{"formula": "zinc-blende GaAs", "sg": "F-43m", "case": "As on Ga's site next to Zn on Ga's site, charge -1, atom: As with 3 Ga at 2.42 to 2.43 Å and 1 Zn at 2.43 Å, 2.4 Å from the defect", "xc": "PBEsol ΔSCF on r2SCAN geometries", "remark": "such values missed their lab check; one k-point can split like atoms by about 0.3 eV", "As 3d core-level shift (CLS) referenced to the ideal bulk crystal [eV]": -0.43}